Computed values

- trigonal NiMg2O3 (P-3m1): r2SCAN+U (remark: the magnetic order is undecided) maximum local magnetic moment 1.69 μ_B, magnetization 0.42 T, magnetic energy difference ΔE = E_other − EFM (lowest-energy other order) 0.0 meV per magnetic atom
- monoclinic AlCo2Pr2 (C2/c): DFT-r2SCAN (remark: 4f moments left out) maximum local magnetic moment 1.25 μ_B, magnetization 0.00 T, abs(P(EF)) 0.00 %, magnetic energy difference ΔE = E_other − EFM (lowest-energy other order) -24 meV per magnetic atom